Formula, Symmetry, System, Functional, Remark, Defect formation energy [eV]
AlB2-type HfB2, P6/mmm, "neutral B monovacancy, hafnium-rich, 24 atoms/cell", MS2, doubtful: it includes the strain energy of another functional's geometry, 2.29
monoclinic K2CaC2O6, C2/m, "neutral O monovacancy, 33-site supercell, all Δμ = 0 relative to the elemental phases", PBEsol, doubtful: it relaxed to a cell whose proportions differ from the given one's by over 8%, 4.94
trigonal Sn3Ge4Si5, P3m1, "neutral Si monovacancy (site 4 of 5), 36-site supercell, all Δμ = 0 relative to the elemental phases", r2SCAN+rVV10, doubtful: it includes the strain energy of another functional's geometry, 3.24
HfZrW4, F-43m, "neutral Zr-on-Hf antisite, 24-atom cell, from the pure elements", SevenNet-0 (machine-learned potential), -, 0.11
Na3Li3CdBr8, C2/m, "neutral Li vacancy (site 2 of 2), 30-atom cell, from the pure elements", PBEsol, -, 3.94
orthorhombic GaAl2BN4, Aem2, "neutral N self-interstitial, 32-site supercell, all Δμ = 0 relative to the elemental phases", MS2, doubtful: it includes the strain energy of another functional's geometry, 3.60
monoclinic Ga2PAs, C2, "neutral Ga monovacancy (next to 2 As and 2 P), 36-site supercell, all Δμ = 0 relative to the elemental phases", r2SCAN, doubtful: it includes the strain energy of another functional's geometry, 4.26
monoclinic BaSrTi2O6, Cm, "neutral Ti monovacancy (site 2 of 2), 30-site supercell, all Δμ = 0 relative to the elemental phases", LDA, doubtful: it includes the strain energy of another functional's geometry, 15.45
ScTe, P63/mmc, "neutral Te vacancy (site 2 of 2), 32-atom cell, Te-rich", r2SCAN, -, 3.85
rhombohedral GeSb2Se2Te2, R3m, "neutral antisite Sb on the Te sublattice (6-fold site), 28-site supercell, all Δμ = 0 relative to the elemental phases", LDA, doubtful: it includes the strain energy of another functional's geometry, -0.41
CsSb2S4, P-1, "neutral Sb vacancy (site 2 of 2), 28-atom cell, from the pure elements", MACE-MPA-0 (machine-learned potential), -, 2.35
trigonal PtS2, P-3m1, "neutral Pt self-interstitial, sulfur-rich, 27 atoms/cell", optB88-vdW, doubtful: it includes the strain energy of another functional's geometry, 4.94
Cu3Au-type HfIr3, -, "neutral O interstitial, hafnium-rich, 32 atoms/cell", MS2, doubtful: it includes the strain energy of another functional's geometry, 0.42
Pb3ZrTi2O9, Pmm2, "neutral Ti vacancy, 30-atom cell, from the pure elements", PBE, -, 12.44
rhombohedral CdS, R3m, "neutral S monovacancy, -0.75% biaxial (111) strain, 32-atom supercell, Cd-rich conditions", r2SCAN, -, 1.22
rhombohedral GeSi7, R3, "neutral antisite Ge on the Si sublattice (site 2 of 3), germanium-rich, 32 atoms/cell", r2SCAN, doubtful: it includes the strain energy of another functional's geometry, 0.27
trigonal Be2YNbSi2, P-3m1, "neutral Be monovacancy, 24-site supercell, all Δμ = 0 relative to the elemental phases", PBE, -, 0.75
Zr2InC MAX phase, P63/mmc, "neutral Zr interstitial, 32-atom cell, from the pure elements", PET-MAD-S 1.6 (machine-learned potential), -, 3.38
trigonal Cd2HgSeTe2, P3m1, "neutral antisite Hg on the Se sublattice, 24-site supercell, all Δμ = 0 relative to the elemental phases", MACE-MPA-0 (machine-learned potential), -, 2.15
TiMo3N4, P-6m2, "neutral Ti vacancy, 32-atom cell, from the pure elements", PW91, doubtful: it includes the strain energy of another functional's geometry, 2.99
half-Heusler ScPdSb, -, "neutral Cu interstitial, 24-site supercell, all Δμ = 0 relative to the elemental phases", PET-OMAD-S (machine-learned potential), -, 1.04
Ga3AlAs2Sb2, Pmm2, "neutral As vacancy (next to 2 Al and 2 Ga), 32-atom cell, from the pure elements", PBE+D3(BJ), doubtful: it includes the strain energy of another functional's geometry, 3.25
tetragonal HfZrSi2O8, I-4m2, "neutral H interstitial, 36-site supercell, all Δμ = 0 relative to the elemental phases", PBEsol, doubtful: it includes the strain energy of another functional's geometry, 2.98
trigonal Ru2WN3, P3m1, "neutral W monovacancy (site 2 of 2), 48-site supercell, all Δμ = 0 relative to the elemental phases", PBEsol, -, 2.18
FeSi-type RuSi, P213, "neutral Ru monovacancy, silicon-rich, 32 atoms/cell", PET-OMat-S (machine-learned potential), -, 0.20
rhombohedral Nb2CN, R-3m, "neutral N monovacancy, 28-site supercell, all Δμ = 0 relative to the elemental phases", PBEsol, -, 1.52
cubic Ge3As4, P-43m, "neutral As monovacancy, germanium-rich, 28 atoms/cell", PBE, -, 1.58
rhombohedral MgZnGe2O6, R3, "neutral antisite Mg on the Zn sublattice, 40-site supercell, all Δμ = 0 relative to the elemental phases", PBEsol, -, -2.89
rhombohedral GaAlO3, R32, "neutral Ga monovacancy, 40-site supercell, all Δμ = 0 relative to the elemental phases", LDA, doubtful: it includes the strain energy of another functional's geometry, 9.60
rock-salt PbSe, -, "neutral antisite Se on the Pb sublattice, lead-rich, 32 atoms/cell", SevenNet-0 (machine-learned potential), -, 3.30
wurtzite ZnS, P63mc, "neutral Zn vacancy, under -0.5% of biaxial strain in the (0001) plane, 36-atom cell, Zn-rich", PET-OMat-S (machine-learned potential), -, 4.04
orthorhombic WMo2ReS8, Pmm2, "neutral antisite W on the Mo sublattice (site 2 of 2), 24-site supercell, all Δμ = 0 relative to the elemental phases", LDA, doubtful: it includes the strain energy of another functional's geometry, 0.10